CaLaSb₄ (space group Cmmm) by r2SCAN+rVV10 → small-sphere absorption in water over the 400–700 nm range 21 μm²/μm³, small-sphere absorption in water over the 700–1350 nm range 2.3 μm²/μm³
ScAsO₄·H₂O (space group P-1) by DFT (r2SCAN) → E above hull 0.0 meV atom⁻¹, atomization energy per atom 4.87 eV atom⁻¹, mass per unit volume 3.32 g/cm^3
F₄Fr₃K (space group Cmmm) by DFT (r2SCAN) → electron density-of-states effective mass 0.37 mₑ, effective conduction band density of states (300 K) 5.6e+18 cm^-3, energy difference between the first and second conduction bands 0.83 eV, mh* 2.1 mₑ, effective hole mass for density of states calculations 4.4 mₑ, Nv at 300 K 2.3e+20 cm^-3
AuCuNiZn (space group Pmmm) by DFT (r2SCAN) → formation enthalpy -0.14 eV atom⁻¹
AuSr₅Zn₄ (space group P4/mmm) by DFT (r2SCAN) → unscreened Drude plasma energy 4.69 eV, smallest principal Drude plasma energy ħω_p 4.45 eV, first (lowest) plasmon energy 6.94 eV, plasmonic figure of merit −ε′/ε″ at 633 nm 0.56, opaque-surface solar absorptance α_sol 32 %, light transmittance τv of a 10 nm layer 45 %
BaSrYSbO6 (space group P222) by DFT (r2SCAN) → dE_g/dP 70.3 meV/GPa, calculated bandgap volume deformation potential αV -10.1 eV, calculated aV (lowest direct gap) -10.1 eV, bulk modulus of elasticity 144 GPa
ordered Mg₀.₅Cd₀.₅NpO₄ (space group Cmmm) by r2SCAN shifted to the HSE06 gap → index of refraction along a at a wavelength of 589 nm 2.25, nb(589 nm) 1.99, refractive index along the c axis at 589 nm 2.35
CaMg₉Y₂ (space group R-3m) by DFT (r2SCAN) → magnetic moment 0.07 μ_B/atom
Ba₃Br₂O₈Te₃ (space group Pnma) by DFT (r2SCAN) → energy separation ΔE to the next valence band 0.00 eV
Chevrel-phase Mo₆NaSe₈ by DFT (r2SCAN) → bulk modulus B0 43 GPa
Ba2ZrIrO6 (space group Fm-3m) by DFT (r2SCAN) → formation enthalpy -2.73 eV atom⁻¹
ordered LiSn₀.₅Si₀.₅S₂ (space group Cm) by DFT (r2SCAN) → electron band mass 0.69 mₑ
GaGe₃La₂Zn₄ (space group P-4m2) by DFT (r2SCAN) → volume per atom 19.7 Å^3/atom
CaMg₅Sn₆ (space group Immm) by DFT (r2SCAN) → small-sphere absorption in water over the 400–700 nm range 13 μm²/μm³, small-sphere absorption in water over the 700–1350 nm range 3.1 μm²/μm³
Li2C2N8·2H2O (space group P-1) by hybrid DFT (HSE06) → calculated band gap Eg 5.55 eV
EuH₈KN₄ (space group C2/c) by DFT (r2SCAN) → NN N–H separation 1.02 Å, NN Eu–N separation 2.42 Å, NN K–N separation 2.85 Å
B₄Ir₅ (space group P6₃/mmc) by DFT (r2SCAN) → calculated band-gap energy (incl. SOC) 0.00 eV
BeHgTe₂ (space group P-4m2) by r2SCAN+rVV10 → volume per atom 28.1 Å^3/atom
Ca₃RhSr (space group Pm) by DFT (r2SCAN) → plasma frequency ωp 2.24 eV, Fermi velocity vF (rms) 3.42 ×10⁵ m/s, product of electrical resistivity ρ and carrier mean free path λ 37.4 ×10⁻¹⁶ Ω m², smallest intraband plasma frequency 1.97 eV, ħω_p (max) 2.50 eV, ρλ product along the best axis 32.8 ×10⁻¹⁶ Ω m²
γ-manganese dioxide (space group C2/m) by r2SCAN+U → C44 104 GPa, C55 66.3 GPa, C66 152 GPa, C15 -53.4 GPa, C25 0.4 GPa, C35 19.0 GPa
V3C2 (space group Cmcm) by DFT (r2SCAN) → volume per atom 9.7 Å^3/atom
P₇Sn (space group P2₁/c) by DFT (r2SCAN) → Pugh's ratio B/G 1.40, longitudinal elastic wave velocity (vl) 4.46 km s⁻¹, shear-wave speed cs 2.70 km s⁻¹, average sound speed v_avg 2.98 km s⁻¹, T_Debye 316 K, minimal lattice thermal conductivity (k_min) 0.69 W m⁻¹ K⁻¹
Cl₈MgRb₆ (space group Fm-3m) by r2SCAN+rVV10 → NN Mg–Cl separation 2.57 Å, NN Rb–Cl separation 3.21 Å
NiRhSb₆ (space group C2/m) by r2SCAN+rVV10 → formation enthalpy -0.27 eV atom⁻¹